[RPBE on r2SCAN geometries] ZrSi2 (zirconium disilicide) (Cmcm), Cr diffusion by exchange with a vacancy, Zr-site substitution with a V_Zr partner, c < a < b setting: local magnetic moment on Cr in the transition state = 1.83 μ_B
[RPBE on r2SCAN geometries] Mo3Al (Pm-3n), Cr migration by the vacancy mechanism, on Mo's site, paired with a vacancy of Mo: local magnetic moment on Cr in the transition state = 0 μ_B
[r2SCAN] ZrB2 (P6/mmm), Cr migration by the interstitial mechanism: magnetic moment of Cr in the lowest-energy state = 2.23 μ_B, ΔV_rel (ground state) = 25.4 Å^3, d_min(Cr-B) in the lowest-energy configuration = 1.99 Å